Calculated properties

Task: estimate the r²SCAN+rVV10 result for the P21/c monoclinic phase of HfO2 with Y dopants at 18.8% of cation sites and charge-neutralizing O vacancies at 4.69% of sites (cell and ions relaxed to zero stress, single Hf26Y6O61 SQS cell).
Answer: effective coordination number of yttrium 6.5, mean bond length of yttrium atoms 2.274 Å, effective coordination number of hafnium 6.4, mean bond length of hafnium atoms 2.116 Å, effective coordination number of oxygen 3.3 and mean bond length of oxygen atoms 2.137 Å

Task: estimate the r²SCAN+rVV10 result for yttrium-doped Hf0.5Zr0.5O2, antipolar orthorhombic phase (Pbca), 6.25% of cation sites doped, 1.56% of oxygen sites vacant as compensation (in-plane cell vectors of the polar phase's (001) plane scaled by +2% biaxial strain, own orientation of lowest energy, one special quasi-random Hf15Zr15Y2O63 cell).
Answer: effective coordination number of yttrium 6.4, mean bond length of yttrium atoms 2.271 Å, effective coordination number of hafnium 6.8, mean bond length of hafnium atoms 2.146 Å, effective coordination number of zirconium 6.7 and mean bond length of zirconium atoms 2.158 Å

Q: What does r²SCAN+rVV10 give for monoclinic (P21/c) Hf0.5Zr0.5O2 where La and Y occupy 6.25% and 6.25% of the cation sites and compensating vacancies occupy 3.12% of the O sites (cell and ions relaxed to zero stress, single Hf14Zr14La2Y2O62 SQS cell)?
A: The effective coordination number of yttrium is 6.4, the mean bond length of yttrium atoms is 2.267 Å, the effective coordination number of oxygen is 3.3 and the mean bond length of oxygen atoms is 2.142 Å.

Q: What does r²SCAN+rVV10 give for monoclinic (P21/c) HfO2 with Y on 12.5% of the cation sites and compensating vacancies on 3.12% of the O sites (clamped to the polar phase's (001) plane at 0% biaxial strain, in its own lowest orientation, one quasi-random Hf28Y4O62 cell)?
A: The effective coordination number of yttrium is 6.6, the mean bond length of yttrium atoms is 2.273 Å, the effective coordination number of hafnium is 6.5, the mean bond length of hafnium atoms is 2.118 Å, the effective coordination number of oxygen is 3.4 and the mean bond length of oxygen atoms is 2.130 Å.

Q: What does r²SCAN+rVV10 give for Y,Ce-codoped polar orthorhombic (Pca2_1) ZrO2 with Y on 12.5% and Ce on 6.25% of the cation sites and compensating vacancies on 3.12% of the O sites (cell and ions relaxed to zero stress, single Zr26Y4Ce2O62 SQS cell) (remark: the polar phase is strongly distorted)?
A: The effective coordination number of yttrium is 6.7, the mean bond length of yttrium atoms is 2.279 Å, the effective coordination number of zirconium is 6.5, the mean bond length of zirconium atoms is 2.144 Å, the effective coordination number of cerium is 7.5 and the mean bond length of cerium atoms is 2.319 Å.

Task: estimate the r²SCAN+rVV10 result for yttrium-doped Hf0.5Zr0.5O2, antipolar orthorhombic phase (Pbca), 6.25% of cation sites doped, 1.56% of oxygen sites vacant as compensation (cell and ions relaxed to zero stress, single Hf15Zr15Y2O63 SQS cell).
Answer: effective coordination number of yttrium 6.4, mean bond length of yttrium atoms 2.255 Å, effective coordination number of hafnium 6.8, mean bond length of hafnium atoms 2.133 Å, effective coordination number of zirconium 6.7 and mean bond length of zirconium atoms 2.146 Å

Task: estimate the r²SCAN+rVV10 result for rutile-type TiO2 with 2 substitutional Y on the Ti sublattice and 1 vacancy on the O sublattice per 8-formula-unit cell (Imm2 configuration, lowest in energy of those found, (110) film with biaxial strain η = +2%) (remark: not checked against measurements; for one orientation of the dopants).
Answer: Y effective coordination number 6, largest yttrium shift from the ideal position 0.12 Å and largest oxygen shift from the ideal position 0.25 Å

Q: What does r²SCAN+rVV10 give for polar orthorhombic (Pca21) ZrO2 with Y on 6.25% of the cation sites and compensating vacancies on 1.56% of the O sites (clamped to the polar phase's (001) plane at -3% biaxial strain, in its own lowest orientation, one quasi-random Zr30Y2O63 cell)?
A: The effective coordination number of yttrium is 6.3, the mean bond length of yttrium atoms is 2.250 Å, the effective coordination number of zirconium is 6.6, the mean bond length of zirconium atoms is 2.135 Å, the effective coordination number of oxygen is 3.4 and the mean bond length of oxygen atoms is 2.138 Å.

Task: estimate the r²SCAN+rVV10 result for 6.25 cat.% Y-doped tetragonal HfO2 (P42/nmc) with 1.56% compensating plus 3.12% uncompensated vacancies on the O sites (cell and ions relaxed to zero stress, single Hf30Y2O61 SQS cell).
Answer: effective coordination number of yttrium 7.7, mean bond length of yttrium atoms 2.316 Å, effective coordination number of hafnium 6.5, mean bond length of hafnium atoms 2.137 Å, effective coordination number of oxygen 3.4 and mean bond length of oxygen atoms 2.145 Å

Q: What does r²SCAN+rVV10 give for La,Y-codoped t-Hf0.5Zr0.5O2 (P42/nmc) with 3.12% La and 3.12% Y on the cation sublattice and 1.56% of O sites vacant for charge compensation (cell and ions relaxed to zero stress, single Hf15Zr15LaYO63 SQS cell) (remark: the tetragonal cell is distorted, and is tetragonal only on average)?
A: The effective coordination number of yttrium is 7.8, the mean bond length of yttrium atoms is 2.315 Å, the effective coordination number of oxygen is 3.4 and the mean bond length of oxygen atoms is 2.149 Å.

Q: What does r²SCAN+rVV10 give for monoclinic (P21/c) ZrO2 where Y and Ge occupy 12.5% and 6.25% of the cation sites and compensating vacancies occupy 3.12% of the O sites (cell and ions relaxed to zero stress, single Zr26Y4Ge2O62 SQS cell)?
A: The effective coordination number of yttrium is 6.4, the mean bond length of yttrium atoms is 2.254 Å, the effective coordination number of zirconium is 6.3, the mean bond length of zirconium atoms is 2.128 Å, the effective coordination number of germanium is 5.7 and the mean bond length of germanium atoms is 1.906 Å.

Task: estimate the r²SCAN+rVV10 result for tetragonal (P42/nmc) ZrO2 with Y on 6.25% of the cation sites and F on 3.12% of the anion sites (stress-free, one quasi-random Zr30Y2O62F2 cell).
Answer: effective coordination number of yttrium 7.6, mean bond length of yttrium atoms 2.288 Å, effective coordination number of zirconium 6.6, mean bond length of zirconium atoms 2.153 Å, effective coordination number of oxygen 3.3 and mean bond length of oxygen atoms 2.158 Å